Calculated properties

[PBEsol on rescaled r2SCAN geometries] HfN (Fm-3m), free-standing 1.35 nm thick (100) film, 6-atomic-layer-thick film: density of states at the Fermi level = 0.252 states/(eV atom)